First-principles data

Task: estimate the r²SCAN+rVV10 result for Bi2Ge2S5 (No. 164).
Answer: ΔE_f -0.30 eV/atom

Task: estimate the r²SCAN result for Mg8CrIr7F48 (No. 148).
Answer: ΔE_f -2.57 eV/atom

Q: What does r²SCAN give for Mn3Ga2Al2 (No. 123)?
A: The ΔE_f is -0.25 eV/atom.

Q: What does r²SCAN+rVV10 give for ordered Rb0.5Na2.5As (No. 71)?
A: The ΔE_f is -0.48 eV/atom.

Task: estimate the r²SCAN+rVV10 result for KLi2AsSe4 (No. 121).
Answer: ΔE_f -0.90 eV/atom

Q: What does r²SCAN give for Ti2Ge3 (No. 71)?
A: The ΔE_f is -0.40 eV/atom.

Task: estimate the r²SCAN+U+rVV10 result for CaMnCl4 (No. 13).
Answer: ΔE_f -2.17 eV/atom

Task: estimate the r²SCAN result for Ta6Nb3Mo (No. 11).
Answer: ΔE_f -0.04 eV/atom